r2SCAN gives Ta in Im-3m, #229 (constant hydrostatic P = 8 GPa, tension ∥ [100], other σ_ij relaxed, σ and ε referenced to the state under P alone) a volume change at 1% tensile strain of 0.2 %, a volume change at 2.5% tensile strain of 0.7 %, a volume change at 5% tensile strain of 1.4 %, a volume change at 7.5% tensile strain of 2.0 %, a volume change at 10% tensile strain of 2.7 % and a volume change at 12.5% tensile strain of 3.3 %.
r2SCAN predicts that LiNbO3 in R3c (LiNbO3-type structure, in compression along [0001], other stresses relaxed) has a change in volume when compressed to 12% strain of -5.6 %, a change in volume when compressed to 14% strain of -6.8 % and a change in volume when compressed to 16% strain of -8.2 %.
r2SCAN gives ZnO in P63mc, #186 (hexagonal wurtzite, shear plane (0001), shear direction [2-1-10], cell otherwise free to deform) a change in volume when sheared to 21% strain of -2.2 %, a change in volume when sheared to 24.5% strain of -3.0 %, a change in volume when sheared to 26.7% strain of -3.6 %, a change in volume when sheared to 28% strain of -4.0 %, a change in volume when sheared to 29.8% strain of -4.6 % and a change in volume when sheared to 31.5% strain of -5.2 %.
r2SCAN gives TaN in P-6m2, #187 (WC-type phase, hydrostatically compressed to 4 GPa, then sheared along [1-100] on (0001), other stresses kept at their preload values, stress and strain measured from the preloaded state) a change in volume when sheared to 1.4% strain of 0.0 %, a change in volume when sheared to 3.5% strain of 0.1 %, a change in volume when sheared to 7% strain of 0.4 %, a change in volume when sheared to 10.5% strain of 0.9 %, a change in volume when sheared to 14% strain of 1.6 % and a change in volume when sheared to 16.1% strain of 2.1 %.